Calculated properties

- amorphous HfO2 with 6.7 OH per nm², reaction O-H* + LaCp3 → O-La(C5H5)2* + CpH (LaCp3 = tris(cyclopentadienyl)lanthanum) at a full inhibitor layer of (dimethylamino)trimethylsilane (bound by SiMe3(NMe2) + H* → SiC3H9* + C2H7N; 2.5 per nm²), less one molecule per cell,, 1.19 nm² cell, gas at 10 Pa: transition-state theory on r2SCAN+rVV10 (remark: not checked against measurements; one patch of a glass that a learned potential made; with estimated vibrations) k_B T² d ln k/dT for the reaction from the adsorbed state at 250 °C 1.09 eV, lg(A/s⁻¹) for the forward reaction of the adsorbed reactant, T = 250 °C 13.1, lg(k/s⁻¹) for the reaction starting from the adsorbed state, 250 °C 2.6, log10 of the reverse rate constant in s⁻¹ at 250 °C 8.8, decadic logarithm of the reaction probability per incident molecule at 250 °C -4.7
- a-SiO2 (4.1 OH/nm²), reaction O-H* + HfCl4 → O-HfCl3* + HCl at a full inhibitor layer of phenol (bound by phenol + OH* → C6H5O* + H2O; 4.1 per nm²), less one molecule per cell,, 1.45 nm² supercell, gas pressure 10 Pa: transition-state theory on optB88-vdW//r2SCAN+rVV10 (remark: not checked against measurements; one patch of a glass that a learned potential made; the slab has a lower form; with estimated vibrations) k_B T² d ln k/dT for the reaction from the adsorbed state at 250 °C 1.25 eV, lg(k/s⁻¹) for the reaction starting from the adsorbed state, 250 °C -0.6, log10 of the reverse rate constant in s⁻¹ at 250 °C 7.5, decadic logarithm of the reaction probability per incident molecule at 250 °C -10.9
- clean Ru(10-10), reaction MoO2Cl2 → MoO2Cl* + Cl* at a full inhibitor layer of (dimethylamino)trimethylsilane (bound by SiMe3(NMe2) → SiC5H14N* + ½ H2; 2.2 per nm²), 0.92 nm² supercell, gas pressure 10 Pa: transition-state theory on rev-vdW-DF2//r2SCAN+rVV10 (remark: not checked against measurements; its electronic state is in doubt; r2SCAN+rVV10's magnetism here may be an artefact; with estimated vibrations) k_B T² d ln k/dT for the reaction from the adsorbed state at 400 °C 0.28 eV, lg(k/s⁻¹) for the reaction starting from the adsorbed state, 400 °C 11.2, log10 of the reverse rate constant in s⁻¹ at 400 °C 10.7, log10 of the forward rate per site in s⁻¹ at 400 °C, ignoring the reverse reaction 4.2
- TiN(111), with a full layer of O in the places of the next N, and H on one O in three, reaction O-H* + Hf(MeCp)2Me2 → O-Hf(MeCp)2Me* + CH4 (Hf(MeCp)2Me2 = dimethylbis(methylcyclopentadienyl)hafnium), 1.62 nm² cell, gas at 10 Pa: transition-state theory on r2SCAN+rVV10 (remark: this method missed its lab check on sticking probabilities; a higher saddle may lie on the way) k_B T² d ln k/dT for the reaction from the adsorbed state at 250 °C 0.62 eV, lg(A/s⁻¹) for the forward reaction of the adsorbed reactant, T = 250 °C 12.1, lg(k/s⁻¹) for the reaction starting from the adsorbed state, 250 °C 6.2, decadic logarithm of the reaction probability per incident molecule at 250 °C -2.0